Calculated properties

- FeZrB₄ in Pbam, no. 55: DFT-r2SCAN electron occupation of the 4d subshell per zirconium atom 2.9, EF-referenced center of mass of the occupied Zr 4d partial DOS -4.26 eV, electron occupation of the 3d subshell per iron atom 6.8, EF-referenced center of mass of the occupied Fe 3d partial DOS -2.62 eV, electron occupation of the 2p subshell per boron atom 2.6, EF-referenced center of mass of the occupied B 2p partial DOS -5.45 eV
- NpPtMgO₆ in P-31c, no. 163: r²SCAN shifted to the HSE06 gap ordinary refractive index at 589 nm 2.61, refractive index nc at 589 nm 2.23